Computed values

formula	symmetry	system	functional	formation energy E<sub>f</sub> [eV]
ordered Ba<sub>0.5</sub>Sr<sub>0.5</sub>Te	P4/mmm, tetragonal	neutral vacant Te site (Va<sub>Te</sub>) (next to 2 Ba and 4 Sr), 32-atom simulation cell, with respect to the elemental phases	MACE-MPA-0 (machine-learned potential)	3.59
defect chalcopyrite HgGa<sub>2</sub>S<sub>4</sub>	-	neutral interstitial S (S<sub>i</sub>), 35-atom simulation cell, with respect to the elemental phases	PBEsol	1.59